Calculated properties

formula	symmetry	method	remark	result
CsTlO2	P63/mmc	r2SCAN	-	lattice thermal conductivity κ_a at 300 K from r2SCAN BTE calculations 3.49 W/(m·K); lattice thermal conductivity along the b axis at 300 K (BTE, r2SCAN) 3.49 W/(m·K); c-axis phonon thermal conductivity κ_ph at T = 300 K (Boltzmann transport equation, r²SCAN meta-GGA) 2.20 W/(m·K); phonon MFP at 50% of cumulative κ_L at 300 K from the Boltzmann transport equation with r2SCAN 7.6 nm; isotopically pure average lattice thermal conductivity at 300 K (r2SCAN, BTE) 3.06 W/(m·K); τ_4ph⁻¹/τ_tot⁻¹ for heat-carrying modes (r2SCAN-BTE, T = 300 K) 8.0 %
rhombohedral ordered CdTe0.5Se0.5	No. 160	r2SCAN+rVV10	-	lattice thermal conductivity κ_a at 300 K from r2SCAN BTE calculations 3.44 W/(m·K); lattice thermal conductivity along the b axis at 300 K (BTE, r2SCAN) 3.44 W/(m·K); c-axis phonon thermal conductivity κ_ph at T = 300 K (Boltzmann transport equation, r²SCAN meta-GGA) 3.43 W/(m·K); phonon MFP at 50% of cumulative κ_L at 300 K from the Boltzmann transport equation with r2SCAN 85.7 nm; isotopically pure average lattice thermal conductivity at 300 K (r2SCAN, BTE) 3.47 W/(m·K); τ_4ph⁻¹/τ_tot⁻¹ for heat-carrying modes (r2SCAN-BTE, T = 300 K) 31.9 %
monoclinic scandium oxide fluoride	No. 14	r2SCAN	-	lattice thermal conductivity κ_a at 300 K from r2SCAN BTE calculations 6.52 W/(m·K); lattice thermal conductivity along the b axis at 300 K (BTE, r2SCAN) 8.20 W/(m·K); c-axis phonon thermal conductivity κ_ph at T = 300 K (Boltzmann transport equation, r²SCAN meta-GGA) 9.14 W/(m·K); phonon MFP at 50% of cumulative κ_L at 300 K from the Boltzmann transport equation with r2SCAN 10.3 nm; isotopically pure average lattice thermal conductivity at 300 K (r2SCAN, BTE) 8.02 W/(m·K); τ_4ph⁻¹/τ_tot⁻¹ for heat-carrying modes (r2SCAN-BTE, T = 300 K) 7.8 %
trigonal ZnGeTeO6	No. 149	r2SCAN	-	lattice thermal conductivity κ_a at 300 K from r2SCAN BTE calculations 8.93 W/(m·K); lattice thermal conductivity along the b axis at 300 K (BTE, r2SCAN) 8.93 W/(m·K); c-axis phonon thermal conductivity κ_ph at T = 300 K (Boltzmann transport equation, r²SCAN meta-GGA) 5.52 W/(m·K); phonon MFP at 50% of cumulative κ_L at 300 K from the Boltzmann transport equation with r2SCAN 27.5 nm; isotopically pure average lattice thermal conductivity at 300 K (r2SCAN, BTE) 7.93 W/(m·K); τ_4ph⁻¹/τ_tot⁻¹ for heat-carrying modes (r2SCAN-BTE, T = 300 K) 12.8 %
CaMgGeO4	Pnma	r2SCAN	-	lattice thermal conductivity κ_a at 300 K from r2SCAN BTE calculations 5.09 W/(m·K); lattice thermal conductivity along the b axis at 300 K (BTE, r2SCAN) 7.40 W/(m·K); c-axis phonon thermal conductivity κ_ph at T = 300 K (Boltzmann transport equation, r²SCAN meta-GGA) 7.97 W/(m·K); phonon MFP at 50% of cumulative κ_L at 300 K from the Boltzmann transport equation with r2SCAN 44.0 nm; isotopically pure average lattice thermal conductivity at 300 K (r2SCAN, BTE) 6.93 W/(m·K); τ_4ph⁻¹/τ_tot⁻¹ for heat-carrying modes (r2SCAN-BTE, T = 300 K) 3.4 %
tetragonal Ag2AlBS4	No. 82	r2SCAN+rVV10	-	lattice thermal conductivity κ_a at 300 K from r2SCAN BTE calculations 1.29 W/(m·K); lattice thermal conductivity along the b axis at 300 K (BTE, r2SCAN) 1.29 W/(m·K); c-axis phonon thermal conductivity κ_ph at T = 300 K (Boltzmann transport equation, r²SCAN meta-GGA) 1.13 W/(m·K); phonon MFP at 50% of cumulative κ_L at 300 K from the Boltzmann transport equation with r2SCAN 4.9 nm; isotopically pure average lattice thermal conductivity at 300 K (r2SCAN, BTE) 1.25 W/(m·K); τ_4ph⁻¹/τ_tot⁻¹ for heat-carrying modes (r2SCAN-BTE, T = 300 K) 27.9 %
Cu4FeGe2S7	C2	r2SCAN	without scattering by spins	lattice thermal conductivity κ_a at 300 K from r2SCAN BTE calculations 7.39 W/(m·K); lattice thermal conductivity along the b axis at 300 K (BTE, r2SCAN) 7.01 W/(m·K); c-axis phonon thermal conductivity κ_ph at T = 300 K (Boltzmann transport equation, r²SCAN meta-GGA) 7.15 W/(m·K); isotopically pure average lattice thermal conductivity at 300 K (r2SCAN, BTE) 7.20 W/(m·K); κ_L along the highest-κ direction at 300 K (r2SCAN, BTE) 7.54 W/(m·K)
LiV2F7	C2/c	r2SCAN	without scattering by spins	lattice thermal conductivity κ_a at 300 K from r2SCAN BTE calculations 1.89 W/(m·K); lattice thermal conductivity along the b axis at 300 K (BTE, r2SCAN) 3.80 W/(m·K); c-axis phonon thermal conductivity κ_ph at T = 300 K (Boltzmann transport equation, r²SCAN meta-GGA) 5.86 W/(m·K); isotopically pure average lattice thermal conductivity at 300 K (r2SCAN, BTE) 3.84 W/(m·K); κ_L along the highest-κ direction at 300 K (r2SCAN, BTE) 5.87 W/(m·K)